{"formula": "In3La2", "sg": "P4/mbm", "xc": "DFT-r2SCAN", "nearest neighbours (In–In) [Å]": 2.91, "nearest neighbours (La–In) [Å]": 3.30}
{"formula": "Pd4La3Ge2", "sg": "C2/m", "xc": "DFT-r2SCAN", "nearest neighbours (Pd–Ge) [Å]": 2.46, "nearest neighbours (La–Pd) [Å]": 3.17}
{"formula": "Pd2DyGe2", "sg": "I4/mmm", "xc": "DFT-r2SCAN", "nearest neighbours (Ge–Ge) [Å]": 2.41, "nearest neighbours (Pd–Ge) [Å]": 2.50, "nearest neighbours (Dy–Ge) [Å]": 3.22}
{"formula": "Cs2Cd2O3", "sg": "P21/c", "xc": "DFT-r2SCAN", "nearest neighbours (Cd–O) [Å]": 2.18, "nearest neighbours (Cs–O) [Å]": 2.88}
{"formula": "Ni2Fe5", "sg": "I4/mmm", "xc": "DFT-r2SCAN", "nearest neighbours (Fe–Ni) [Å]": 2.41, "nearest neighbours (Fe–Fe) [Å]": 2.47}
{"formula": "ZnYKCl6", "sg": "P-31c", "xc": "r2SCAN+rVV10", "nearest neighbours (Zn–Cl) [Å]": 2.47, "nearest neighbours (Y–Cl) [Å]": 2.64, "nearest neighbours (K–Cl) [Å]": 3.08}
{"formula": "IrRh5Sc6", "sg": "Cmmm", "xc": "DFT-r2SCAN", "nearest neighbours (Sc–Ir) [Å]": 2.78, "nearest neighbours (Sc–Rh) [Å]": 2.78}
{"formula": "Lu4C7", "sg": "P21/c", "xc": "DFT-r2SCAN", "nearest neighbours (C–C) [Å]": 1.32, "nearest neighbours (Lu–C) [Å]": 2.36}
{"formula": "Na2NiCoF8", "sg": "Cmmm", "xc": "r2SCAN+U", "nearest neighbours (Ni–F) [Å]": 1.77, "nearest neighbours (Co–F) [Å]": 1.81, "nearest neighbours (Na–F) [Å]": 2.22}
{"formula": "Bi2ZnCa", "sg": "P4/nmm", "xc": "r2SCAN+rVV10", "nearest neighbours (Zn–Bi) [Å]": 2.86, "nearest neighbours (Bi–Bi) [Å]": 3.16, "nearest neighbours (Ca–Bi) [Å]": 3.33}
{"formula": "RuCo3", "sg": "P63/mmc", "xc": "DFT-r2SCAN", "nearest neighbours (Co–Co) [Å]": 2.49, "nearest neighbours (Co–Ru) [Å]": 2.54}
{"formula": "Sn4OF6", "sg": "P212121", "xc": "DFT-r2SCAN", "nearest neighbours (Sn–O) [Å]": 2.07, "nearest neighbours (Sn–F) [Å]": 2.08}